Q: What does r²SCAN give for BeTe (P42/mnm) (+1% uniaxial strain along [110])?
A: The minimum optical phonon frequency ω_min at the Γ point (imaginary modes negative) is 25.87 cm-1, the mean clamped-ion dielectric constant is 6.520 and the static refractive index n(0) averaged over directions is 2.553.
Experimentally, unstrained BeTe (F-43m) has a refractive index of 2.65 (at 589 nm). Experimentally, unstrained BeTe (zinc blende, F-43m) has an electronic permittivity of 7 (298 K, infrared reflection).

Q: What does HSE give for triclinic Nb₂MoO₈ (niobium molybdenum oxide) (P1, no. 1)?
A: The theoretical minimum direct energy gap is 3.788 eV.

Task: estimate the DFT-LDA result for In6AlAs7 (R3m).
Answer: theoretical band gap 0.00 eV

Task: estimate the r²SCAN result for monoclinic BaCdB₂O₅ (C2, no. 5).
Answer: E_f -2.51 eV per atom

Task: estimate the r²SCAN result for cubic diamond (carbon) ((110)-plane biaxial strain: -1.5%).
Answer: mass per unit volume 3.637 g/cc, mean NN distance 1.519 Å, minimum first-shell distance around C 1.519 Å, longest C–neighbour distance in the first coordination sphere 1.535 Å and strain perpendicular to the (110) plane 0.206 %
As measured, unstrained C (cubic, Fd-3m) has a density of 3.51 g/cm³.

Task: estimate the PBEsol+D3(BJ) result for rhombohedral Cs₃TlF₄ (cesium thallium fluoride) (R3m, no. 160) ((0001)-plane biaxial strain: +2%).
Answer: E_strain 1.675 meV/atom and average in-plane stress (tensile positive) 0.637 GPa

Q: What does GGA-PBEsol give for orthorhombic La₂CuPS₅ (Ima2, no. 46)?
A: The cell volume per atom is 19.8 Å3/atom.

Task: estimate the SevenNet-0 (machine-learned potential) result for TiPtCu2 (Cmcm).
Answer: minimum optical phonon frequency ω_min at the Γ point (imaginary modes negative) 47.96 cm-1

Task: estimate the BEEF-vdW result for tetragonal ZnInGaTe₄ (zinc indium gallium telluride) (I4̄, no. 82).
Answer: minimum optical phonon frequency ω_min at the Γ point (imaginary modes negative) 47.68 cm-1

Task: estimate the PET-MAD-S 1.6 (machine-learned potential) result for orthorhombic Fr₄AuBr₃ (francium gold bromide) (Cmmm, no. 65).
Answer: E_f -1.53 eV per atom

Q: What does GGA-PBEsol give for hexagonal CaScS₂ (calcium scandium sulfide) (P6₃/mmc, no. 194) (remark: without LO-TO splitting)?
A: The highest optical phonon frequency at Γ is 314 cm-1.

Task: estimate the vdW-DF result for hexagonal intermetallic Cu₅Ag (P6̄m2, no. 187) (remark: doubtful).
Answer: DOS near EF (about ±0.2 eV) 0.315 states/eV per atom

Task: estimate the PET-OMat-S (machine-learned potential) result for tetragonal Al₂TeSe₄ (I4/m, no. 87) (at a pressure of 1 GPa).
Answer: mean κ_lat (T = 300 K) 4.980 W/mK, phonon thermal conductivity perpendicular to the c-axis at 300 K 4.325 W/mK, lattice thermal conductivity κL along c at 300 K 6.289 W/mK and direction-averaged lattice contribution to the thermal conductivity at 300 K with every element isotopically pure 5.119 W/mK

Task: estimate the PBEsol0 result for calcium oxide.
Answer: theoretical band gap 5.96 eV
Measurements on CaO (Fm-3m) find a band gap of 7.0 eV (NaCl type, approximate value).

Task: estimate the BEEF-vdW result for orthorhombic Zr₂Ta₂CoIrSi₄ (C222, no. 21).
Answer: net spin moment 0.13 μB/atom

Q: What does GGA-PBEsol give for monoclinic LuWO₄ (lutetium tungsten oxide) (P2/c, no. 13) ((010)-plane biaxial strain: +1.6%) (remark: without LO-TO splitting)?
A: The highest optical phonon frequency at Γ is 806 cm-1.

Q: What does HSE give for MnSi4 (Im-3m)?
A: The theoretical band gap is 0.00 eV.

Q: What does PET-OMat-S (machine-learned potential) give for Zn3CdS2Se2 (Cm)?
A: The cell volume per atom is 23.4 Å3/atom.

Q: What does PET-OMat-S (machine-learned potential) give for tetragonal CaScSb (calcium scandium antimonide) (P4/nmm, no. 129) (remark: without LO-TO splitting)?
A: The highest optical phonon frequency at Γ is 227 cm-1.

Task: estimate the HSE result for orthorhombic AgAsSe (Pnma, no. 62) (constrained to the AgSbSe lattice).
Answer: theoretical band gap 0.00 eV

Q: What does DFT-LDA give for cubic MgHfF₆ (magnesium hafnium fluoride) (Fm3̄m, no. 225)?
A: The Poisson's ratio (Voigt–Reuss–Hill average) is 0.301, the vL (polycrystal) is 5.802 km s⁻¹, the speed of sound (shear waves, polycrystal) is 3.094 km s⁻¹ and the Debye temperature (elastic) is 416.2 K.

Task: estimate the HSE result for tetragonal MnAl₂Te₄ (manganese aluminum telluride) (I4̄2m, no. 121) (+2.25% shear deformation between [001] and [110]).
Answer: net spin moment 0.00 μB/atom

Q: What does r²SCAN give for trigonal RbBaSbCl₆ (P312, no. 149)?
A: The CBM effective mass is 1.26 m₀.

Q: What does HSE give for orthorhombic CGe (I2₁2₁2₁, no. 24)?
A: The cell volume per atom is 12.0 Å3/atom.